Computed values

r2SCAN meta-GGA run on NiTi4S8 (C2/m) finished: Ni phonon band center = 135 cm^-1, Ti phonon band center = 201 cm^-1, S phonon band center = 266 cm^-1
r2SCAN+U run on SrMoF5 (C2/c) finished: Sr phonon band center = 146 cm^-1, Mo phonon band center = 235 cm^-1, F phonon band center = 265 cm^-1